Computed values

* monoclinic hafnium(IV) oxide, Sn_{Hf} defect: r²SCAN with HSE06 band edges (remark: the host's gap may be too narrow; the carriers probably lie mostly on the host's atoms) (2-/0) defect level above the top of the valence band 4.41 eV, (2-/0) defect level below the bottom of the conduction band 1.28 eV
* CH3CHO adsorbed on Ir(111): optB88-vdW//rev-vdW-DF2 (remark: the same calculation in rev-vdW-DF2 missed its lab check on binding energies) adsorption Gibbs free energy ΔG_ads(T, p) at T = 200 °C and p = 10 Pa, harmonic approximation 0.49 eV, adsorption Gibbs free energy ΔG_ads(T, p) at T = 300 °C and p = 10 Pa, harmonic approximation 0.77 eV, adsorption Gibbs free energy ΔG_ads(T, p) at T = 400 °C and p = 10 Pa, harmonic approximation 1.05 eV
* wurtzite AlN co-doped with Ca (16.7% of cation sites) and Ti (16.7% of cation sites), no applied stress, one SQS realization with cell contents Al₃₂Ca₈Ti₈N₄₈: r²SCAN+rVV10 average Bader charge of Al 2.49 e, average Bader charge of Ca 1.43 e, average Bader charge of Ti 2.02 e, average Bader charge of N -2.23 e
* wurtzite CdSe (space group P63mc), interstitial Zn: DD-RSH-CAM nearest-neighbour Zn–Cd distance, charge state 0 2.84 Å